Computed values

Within PBEsol, (Mg, Ta)-codoped w-AlN with Mg on 25% and Ta on 12.5% of cation sites (film orientation (0001), -1% biaxial strain, Al30Mg12Ta6N48 simulation cell, one quasi-random structure) (remark: not checked against measurements) is found to have an a lattice parameter of 3.194 angstrom and a c lattice parameter of 5.103 angstrom.
Within r2SCAN, Al4Ca (space group I4/mmm) is found to have a unit-cell parameter a of 4.3331 angstrom and a unit-cell parameter c of 11.1918 angstrom. In experiments on it, a = 4.353, c = 11.07 Å (D1_3).
layer-ordered wurtzite AlN with Y on 16.7% of cation sites, filling one basal plane after the next adjacent one (Al40Y8N48 cell at its equilibrium lattice parameters) was studied in LDA (remark: not checked against measurements), where its a lattice parameter equals 3.186 angstrom and its c lattice parameter equals 5.129 angstrom.
wurtzite Al0.67Sc0.33N with Gd on 4.17% of the cation sites (stress-free, one quasi-random Al30Sc16Gd2N48 cell) was studied in PBEsol (remark: not checked against measurements), where its a lattice parameter equals 3.303 angstrom and its c lattice parameter equals 4.984 angstrom.
Within r2SCAN, La3B2N4 (space group Immm, #71) (axes labelled in order of increasing length, a to c) is found to have a unit-cell parameter a of 3.632 angstrom, a lattice parameter b of 6.421 angstrom and a unit-cell parameter c of 11.000 angstrom.
(Sr, Hf)-codoped w-GaN with Sr on 25% and Hf on 25% of cation sites (σ = 0, single SQS configuration, Ga24Sr12Hf12N48) was studied in r2SCAN+rVV10 (remark: not checked against measurements), where its a lattice parameter equals 3.490 angstrom and its c lattice parameter equals 5.396 angstrom.
Within r2SCAN+rVV10, SrSnO3 crystallized in a perovskite lattice (P21/m phase, (001) film, biaxial strain of -1%, a ≤ b in pseudocubic notation) (remark: not checked against measurements) is found to have a unit cell parameter a of 3.997 angstrom, a lattice parameter b of 3.997 angstrom, a unit cell parameter c of 4.073 angstrom, a V_cell/Z of 65.07 Å^3 and a mean bridging-anion bond angle between neighbouring octahedra of 157.8 degrees.
wurtzite AlN with Sc on 41.7% of the cation sites (stress-free, one quasi-random Al28Sc20N48 cell) was studied in r2SCAN, where its a lattice parameter equals 3.307 angstrom and its c lattice parameter equals 5.009 angstrom.
magnesium and titanium co-doped zinc blende AlN, 16.7 at.% Mg and 16.7 at.% Ti on the cation sublattice (σ = 0, single SQS configuration, Al32Mg8Ti8N48) was studied in r2SCAN (remark: not checked against measurements), where its a lattice parameter equals 4.460 angstrom.
zinc and silicon co-doped zinc blende Al0.75Sc0.25N, 2.08 at.% Zn and 2.08 at.% Si on the cation sublattice (σ = 0, single SQS configuration, Al34Sc12SiZnN48) was studied in r2SCAN (remark: not checked against measurements), where its a lattice parameter equals 4.496 angstrom.
rutile TiO2 with 2 Al for Ti and 1 O vacancy in 16 formula units (lowest arrangement found, (001) film at +2% biaxial strain, space group Cm, the ideal rutile cell's axes a ≤ b) was studied in PBEsol (remark: not checked against measurements; the rutile cell can't hold a distortion that may lower it), where its unit cell parameter a equals 4.672 angstrom, its lattice parameter b equals 4.672 angstrom, its unit cell parameter c equals 2.901 angstrom, its V_cell/Z equals 31.65 Å^3 and its greatest deviation of any interaxial angle from 90° equals 1.1 degrees.
HfO2 (polar orthorhombic, Pca2_1) co-doped with Y on 6.25% and Sc on 6.25% of cation sites, with charge-compensating vacancies on 3.12% of the O sublattice (σ = 0, single SQS configuration, Hf28Y2Sc2O62) was studied in r2SCAN+rVV10 (remark: not checked against measurements), where its a lattice parameter equals 5.233 angstrom, its lattice constant b equals 5.032 angstrom and its c lattice parameter equals 5.085 angstrom.
polar orthorhombic HfO2 with Ce substituting for 37.5% of the cations (σ = 0, single SQS configuration, Hf20Ce12O64) was studied in r2SCAN+rVV10 (remark: the polar phase is strongly distorted), where its a lattice parameter equals 5.338 angstrom, its lattice constant b equals 5.194 angstrom and its c lattice parameter equals 5.216 angstrom.
Within PBEsol, Hf0.5Zr0.5O2 (polar orthorhombic, Pca2_1) co-doped with Al on 6.25% and Si on 3.12% of cation sites, with charge-compensating vacancies on 1.56% of the O sublattice (σ = 0, single SQS configuration, Zr15Hf14Al2SiO63) (remark: not checked against measurements; the polar phase is strongly distorted) is found to have an a lattice parameter of 5.236 angstrom, a lattice constant b of 4.989 angstrom and a c lattice parameter of 5.035 angstrom.
zincblende Al0.75Sc0.25N with 16.7% Gd cation substitution (σ = 0, single SQS configuration, Al28Sc12Gd8N48) was studied in LDA (remark: not checked against measurements), where its a lattice parameter equals 4.601 angstrom.
(Mg, Zr)-codoped w-GaN with Mg on 8.33% and Zr on 8.33% of cation sites (film orientation (0001), 0% biaxial strain, Ga40Mg4Zr4N48 simulation cell, one quasi-random structure) was studied in r2SCAN+rVV10 (remark: not checked against measurements), where its a lattice parameter equals 3.232 angstrom and its c lattice parameter equals 5.192 angstrom.